DFT results

(100) strontium selenite surface [Pnma, No. 62], 12.5 Å thick layer by vdW-DF-cx → E_vac − E_CBM 1.50 eV
AlGeO3 [P-31m], (10-10) surface, 12.6 Å film by GGA-PBEsol → E_vac − E_CBM 3.62 eV